Computed values

Formula, Space group, System, Theory, Remark, Result
HfSi2O6, C222, at 5 GPa, SCAN, doubtful, direction-averaged hole mass mh (harmonic mean) 1.765 m0
Kr, Fm-3m, at 4 GPa, r2SCAN+rVV10, -, direction-averaged hole mass mh (harmonic mean) 1.112 m0
B2S2O9, C2, +1% biaxial strain in the (001) plane, rev-vdW-DF2, -, direction-averaged hole mass mh (harmonic mean) 2.728 m0; strain energy per atom 0.810 meV/atom; mean in-plane stress (negative in compression) 1.643 GPa
C3H3IN2O3, P21/m, -, r2SCAN+D4, doubtful, direction-averaged hole mass mh (harmonic mean) 2.100 m0
Cd6S2SeTe3, Cm, "+2% biaxial strain in the (001) plane, other dimensions held", AM05, -, direction-averaged hole mass mh (harmonic mean) 0.154 m0; strain energy per atom 7.248 meV/atom; mean in-plane stress (negative in compression) 1.828 GPa
BeCd2SeTe2, Imm2, -, r2SCAN, doubtful, direction-averaged hole mass mh (harmonic mean) 0.283 m0
C2MgN2Se2, P21/c, at 4.5 GPa, rVV10, -, direction-averaged hole mass mh (harmonic mean) 0.738 m0
Sr4As2ClBr, P-1, at 1.5 GPa, r2SCAN, -, direction-averaged hole mass mh (harmonic mean) 0.360 m0
RbPbRhF6, F-43m, -, LDA, -, direction-averaged hole mass mh (harmonic mean) 4.591 m0
YSc3AlN5, Imm2, -, BEEF-vdW, -, direction-averaged hole mass mh (harmonic mean) 0.389 m0
Hf3S4Se2, -, 2D slab, r2SCAN, -, direction-averaged hole mass mh (harmonic mean) 0.213 m0
BaAl2ZrO6, P4/mmm, -, PBEsol, -, direction-averaged hole mass mh (harmonic mean) 1.873 m0
NiCdF6, R-3, -2% uniaxial strain along [0001], PBEsol, -, direction-averaged hole mass mh (harmonic mean) 4.221 m0; strain energy per atom 0.756 meV/atom; longitudinal stress in uniaxial tension (+) or compression (−) -0.930 GPa
MgSn2I6, C2/m, on the lattice of MgGe2I6, MS-PBEl, -, direction-averaged hole mass mh (harmonic mean) 1.050 m0
Sr2MgH6, P-3m1, -, mBEEF, doubtful, direction-averaged hole mass mh (harmonic mean) 0.971 m0
zinc-blende beryllium sulfide, -, -0.75% biaxial strain in the (111) plane, mBJ, -, direction-averaged hole mass mh (harmonic mean) 0.553 m0